DFT results

Compound	Symmetry	Case	Theory	Result
zirconium ditelluride (ZrTe₂)	C2/m	(010)-oriented surface, d_slab = 3.9 Å	PBEsol	specific surface energy 0.6 J m⁻²
Hf3 Si1	I4̄	(100)-oriented surface, d_slab = 10.8 Å	r²SCAN	WF 3.7 eV
As1 Ba1 F1	Cmcm	(001)-oriented surface, d_slab = 6.5 Å	HISS+SOC	theoretical E_gap 0.4 eV
N3 Ti2 Zr1	P3̄m1	-	PBEsol+DMFT	largest long-lived d-shell local moment in the paramagnetic state 0.085 Bohr magnetons; max. d-shell μ_inst 1.415 Bohr magnetons
N3 Sc2 Zr1	-	(001) surface slab, thickness ≈ 10 Å, indexed as {110} in the underlying cubic cell, Y substituted for the outermost Sc	HISS	theoretical E_gap 0.0 eV
Ca3 N1 Te1	R3̄m	substitutional Br impurity at the Te site, site fraction 1/7	r²SCAN	DOS near EF (about ±0.4 eV) 0.361 states/eV per atom
Hf3 Se2	I4/mmm	two-dimensional crystal, N = 2 layers	r2SCAN+D3(BJ)	cleavage energy Ecl 0.6 J m⁻²
Cd2HgSeTe2	Cm	-	TASK	theoretical max. energy gap near EF 1.022 eV; theoretical energy gap between occupied and unoccupied states 1.022 eV
Au2 Mg1 Y1	P4/mmm	(110)-oriented surface, d_slab = 7.2 Å	MS0	WF 3.4 eV
C1 Ge3 Si4	P3m1	(112̄0)-oriented surface, d_slab = 3.7 Å	vdW-DF2	electron affinity (EA) 4.6 eV
O4 Sr5	I4/m	substitutional Ca impurity at the Sr site (5-fold site), site fraction 1/20	r2SCAN+D3(BJ)	energy of substitution -0.2 eV
Cu1 Ru4 Zr5	P4/mmm	(101)-oriented surface, d_slab = 12.6 Å	HSE06	WF 3.6 eV
SrHOBr	P63mc	(11-20) surface, 10.4 Å film	MS-PBEl	electron affinity (EA) 1.2 eV
Mn2Te3	P63/mcm	(10-11) surface, 4.0 Å film	PBEsol	mean nearest-neighbor separation 2.582 angstrom; separation of the film's two opposite outermost atomic planes 3.578 angstrom; separation of the closest pair of atoms 2.564 angstrom
As1 Cs2 F6 Rb1	Fm3̄m	(110)-oriented surface, d_slab = 13.3 Å	HSE06	specific surface energy 0.1 J m⁻²
Al1 Ga1 Te3	Cc	(010)-oriented surface, d_slab = 6.3 Å	PET-OMat-S (machine-learned potential)	specific surface energy 0.3 J m⁻²